Calculated properties

We ran PBEsol+D3(BJ) on CePdIn<sub>4</sub> (space group Cmcm) and found that its magnetic moment per atom is 0.14 Bohr magnetons per atom.